Simulation summary

| Formula | Space group | System | Functional | Remark | Result |
|---|---|---|---|---|---|
| alpha-Al2O3 | R-3c, #167 | Er atom occupying an Al lattice site (Er_Al), neutral, defect concentration 1 × 10²⁰ cm⁻³ | PBEsol (partly with r2SCAN force constants) + T-matrix and Boltzmann transport | the same calculation in r2SCAN missed its lab check; may not be converged in the phonon mesh | lattice thermal conductivity at 300 K (perpendicular to c) 24.5 W/(m K); lattice thermal conductivity at 300 K (along c) 24.8 W/(m K) |
| diamond cubic Si | Fd-3m, #227 | Zn interstitial (Zn_i), defect charge +1, spin moment 1 μB, phonon-electron scattering not included | HSE06 (partly with r2SCAN force constants) + T-matrix and Boltzmann transport | the same calculation in r2SCAN missed its lab check on dopants that give free carriers; leaves out scattering by the defect's spin or reorientation | lattice thermal conductivity at 300 K (1e17 defects/cm³) 173 W/(m K); lattice thermal conductivity at 300 K (1e18 defects/cm³) 167 W/(m K); lattice thermal conductivity at 300 K (1e19 defects/cm³) 141 W/(m K); lattice thermal conductivity at 300 K (1e20 defects/cm³) 81.1 W/(m K); lattice thermal conductivity at 300 K (1e21 defects/cm³) 30.8 W/(m K) |
| 4H-CSi | - | Nb atom occupying a C lattice site (Nb_C), 4H, C(k) site, q = +1, off-center Nb, no phonon-carrier scattering, orientational average | r2SCAN + T-matrix and Boltzmann transport | this method missed its lab check on dopants that give free carriers; the defect's scattering is probably a little low; rough, as it's largely extrapolated to long waves | lattice thermal conductivity at 300 K (1e21 defects/cm³) 49.4 W/(m K) |
| zinc-blende AlP | F-43m | F on P's site, charge +2, F relaxed off the site, no free-carrier scattering, 1e20 defects/cm³ | HSE06 (partly with r2SCAN force constants) + T-matrix and Boltzmann transport | the same calculation in r2SCAN missed its lab check on dopants that give free carriers; the defect's scattering is probably a little low | lattice thermal conductivity at 300 K (free paths limited by boundaries to 20 nm) 9.40 W/(m K); lattice thermal conductivity at 300 K (free paths limited by boundaries to 100 nm) 16.7 W/(m K); lattice thermal conductivity at 300 K (free paths limited by boundaries to 1000 nm) 26.6 W/(m K) |
| ZnInGaO4 | R3m | Ca on In's site, ordered model, charge -1, no free-carrier scattering, averaged over directions | PBEsol (partly with r2SCAN force constants) + T-matrix and Boltzmann transport | the same calculation in r2SCAN missed its lab check on dopants that give free carriers; the defect's scattering is probably a little low; the real, disordered material conducts heat much less well | lattice thermal conductivity at 300 K (1e17 defects/cm³) 23.2 W/(m K); lattice thermal conductivity at 300 K (1e18 defects/cm³) 23.2 W/(m K); lattice thermal conductivity at 300 K (1e19 defects/cm³) 23.0 W/(m K); lattice thermal conductivity at 300 K (1e20 defects/cm³) 21.6 W/(m K); lattice thermal conductivity at 300 K (1e21 defects/cm³) 15.3 W/(m K) |
| beta-Ga2O3 | - | F atom occupying an O lattice site (F_O), 3-coordinated O site shared by two Ga octahedra, 1×10²⁰ defects per cm³ with charge +1, phonon scattering by electrons and holes omitted, orientational average | HSE06 (partly with r2SCAN force constants) + T-matrix and Boltzmann transport | the same calculation in r2SCAN missed its lab check on dopants that give free carriers; the defect's scattering is probably a little low | lattice thermal conductivity at 300 K (with only the defect's force-constant change) 15.4 W/(m K) |
| cubic diamond (C) | - | substitutional Sc dopant (Sc_C), defect charge +1, concentration 1e20 cm⁻³, carrier-phonon scattering not included | PBEsol (partly with r2SCAN force constants) + T-matrix and Boltzmann transport | the same calculation in r2SCAN missed its lab check on dopants that give free carriers; rough, as its electronic state depends on the k-points; rough, as it relaxed to another structure than r2SCAN's; that move may be an artifact of one k-point; rough, as its distortion may be an artifact of one k-point | lattice thermal conductivity at 300 K (with only the defect's mass change) 766 W/(m K); lattice thermal conductivity at 300 K (with only the defect's force-constant change) 569 W/(m K) |
| bixbyite In2O3 | Ia-3, #206 | P atom occupying an O lattice site (P_O), charge state +5, P relaxed off-center, resembling an interstitial–vacancy pair, free-carrier scattering neglected | r2SCAN + T-matrix and Boltzmann transport | this method missed its lab check on dopants that give free carriers; the defect's scattering is probably a little low; may not be converged in the phonon mesh; rough, as an atom is too loosely held to be harmonic | lattice thermal conductivity at 300 K (1e17 defects/cm³) 13.4 W/(m K); lattice thermal conductivity at 300 K (1e18 defects/cm³) 13.0 W/(m K); lattice thermal conductivity at 300 K (1e19 defects/cm³) 10.7 W/(m K); lattice thermal conductivity at 300 K (1e20 defects/cm³) 5.48 W/(m K) |
| α-BeO | - | Hf atom occupying a Be lattice site (Hf_Be), charge state +2, free-carrier scattering neglected, defect concentration 1 × 10²⁰ cm⁻³, directionally averaged | PBEsol (partly with r2SCAN force constants) + T-matrix and Boltzmann transport | the same calculation in r2SCAN missed its lab check on dopants that give free carriers; the defect's scattering is probably a little low; rough, as a distortion around the defect is nearly unstable | lattice thermal conductivity at 300 K (with only the defect's force-constant change) 158 W/(m K) |
| zinc-blende AlAs | - | Fe atom occupying an Al lattice site (Fe_Al), charge q = 0, 2S = 5, n_def = 1×10²⁰ cm⁻³ | r2SCAN + T-matrix and Boltzmann transport | this method missed its lab check; leaves out scattering by the defect's spin or reorientation | lattice thermal conductivity at 300 K (with only the defect's mass change) 75.6 W/(m K); lattice thermal conductivity at 300 K (with only the defect's force-constant change) 68.7 W/(m K) |
| monoclinic HfO2 | P21/c | Fe on Hf's site, charge -1, 5 unpaired electrons, no free-carrier scattering, 1e20 defects/cm³, averaged over directions | r2SCAN + T-matrix and Boltzmann transport | this method missed its lab check on dopants that give free carriers; the defect's scattering is probably a little low; leaves out scattering by the defect's spin or reorientation; the host's anharmonic force constants fit less well than usual | lattice thermal conductivity at 300 K (with only the defect's force-constant change) 10.6 W/(m K) |
| alpha-GaN | - | Mg interstitial (Mg_i), q = +2, without phonon-carrier scattering, orientational average | HSE06 (partly with r2SCAN force constants) + T-matrix and Boltzmann transport | the same calculation in r2SCAN missed its lab check on dopants that give free carriers; the defect's scattering is probably a little low | lattice thermal conductivity at 300 K (1e17 defects/cm³) 238 W/(m K); lattice thermal conductivity at 300 K (1e18 defects/cm³) 234 W/(m K); lattice thermal conductivity at 300 K (1e19 defects/cm³) 203 W/(m K); lattice thermal conductivity at 300 K (1e20 defects/cm³) 125 W/(m K); lattice thermal conductivity at 300 K (1e21 defects/cm³) 58.0 W/(m K) |
| cubic AlSb | - | As atom occupying a Sb lattice site (As_Sb), neutral, defect concentration 1 × 10²⁰ cm⁻³ | HSE06 (partly with r2SCAN force constants) + T-matrix and Boltzmann transport | the same calculation in r2SCAN missed its lab check | lattice thermal conductivity at 300 K (with only the defect's mass change) 46.3 W/(m K); lattice thermal conductivity at 300 K (with only the defect's force-constant change) 56.8 W/(m K) |
| cubic MgO | Fm-3m, #225 | Cr atom occupying a Mg lattice site (Cr_Mg), charge state +1, 3 unpaired electrons, free-carrier scattering neglected, defect concentration 1 × 10²⁰ cm⁻³ | r2SCAN + T-matrix and Boltzmann transport | this method missed its lab check on dopants that give free carriers; the defect's scattering is probably a little low; leaves out scattering by the defect's spin or reorientation | lattice thermal conductivity at 300 K (with only the defect's force-constant change) 50.6 W/(m K) |
| zinc-blende GeSi | - | Mn atom occupying a Si lattice site (Mn_Si), ordered structure, neutral charge state, 3 unpaired electrons, defect concentration 1×10²⁰ cm⁻³ | HSE06 (partly with r2SCAN force constants) + T-matrix and Boltzmann transport | the same calculation in r2SCAN missed its lab check; leaves out scattering by the defect's spin or reorientation; rough, as its electronic state depends on the k-points; the real, disordered material conducts heat much less well | lattice thermal conductivity at 300 K (free paths limited by boundaries to 20 nm) 6.99 W/(m K); lattice thermal conductivity at 300 K (free paths limited by boundaries to 100 nm) 12.5 W/(m K); lattice thermal conductivity at 300 K (free paths limited by boundaries to 1000 nm) 18.6 W/(m K) |
| beta-Si3N4 | P63/m | O on N's site, 2c (on the threefold axis) N site, charge -1, no free-carrier scattering, 1e20 defects/cm³, averaged over directions | r2SCAN + T-matrix and Boltzmann transport | this method missed its lab check on dopants that give free carriers; the defect's scattering is probably a little low; this method makes the pure crystal's conductivity far too high | lattice thermal conductivity at 300 K (with only the defect's force-constant change) 114 W/(m K) |